Calculated properties

Task: estimate the DFT (r2SCAN) result for ZnO (P63mc) with In on 1.39% of the Zn sites (5.9×10²⁰ cm⁻³) (periodic array of neutral dopants, at the undoped r2SCAN lattice) (remark: the same calculation in HSE06 missed its lab check).
Answer: relative change in optical effective mass due to spin-orbit coupling for the undoped host with rigid bands at the same electron density 0.0 %

Task: estimate the DFT (r2SCAN) result for InP (F-43m) at a substitutional C doping level of 7.3×10²⁰ cm⁻³ (P-site dopant fraction x = 3.7%) (periodic dopants (q = 0), undoped r2SCAN+rVV10 cell) (remark: the same calculation in HSE06 missed its lab check).
Answer: change in conductivity effective mass on including SOC (pristine host, rigid-band model, same hole density) 7 %

Task: estimate the DFT (r2SCAN) result for crystalline germanium (Fd-3m) with 6.8×10²⁰ cm⁻³ of bismuth impurities occupying 1.56% of the lattice sites (periodic array of neutral dopants, at the undoped r2SCAN lattice, conduction band edge taken at L) (remark: the same calculation in HSE06 missed its lab check).
Answer: relative change in optical effective mass due to spin-orbit coupling for the undoped host with rigid bands at the same electron density 0.0 %

Task: estimate the DFT (r2SCAN) result for InAs (F-43m) at a substitutional Zn doping level of 5.6×10²⁰ cm⁻³ (In-site dopant fraction x = 3.12%) (periodic dopants (q = 0), undoped r2SCAN+rVV10 cell) (remark: the same calculation in HSE06 missed its lab check).
Answer: change in conductivity effective mass on including SOC (pristine host, rigid-band model, same hole density) 24 %